DFT results

Formula & Symmetry & System & Theory & Remark & γ$_{surf}$ [J m-2] \\
\hline
La$_{2}$B$_{4}$O$_{9}$ & P$\bar{1}$, triclinic & (100) surface plane & r2SCAN & - & 0.84 \\
PbI$_{2}$Cl$_{2}$ & C2/c, monoclinic & (40$\bar{1}$) surface plane & r2SCAN+rVV10 & perhaps lowered by a distortion & 0.14 \\
Pm$_{4}$Si$_{3}$ & I$\bar{4}$3d, cubic & (100) surface plane & r2SCAN & - & 1.18 \\
Ag$_{2}$Al$_{5}$ & R$\bar{3}$m, rhombohedral & (10$\bar{1}$1) surface plane & r2SCAN & - & 0.94 \\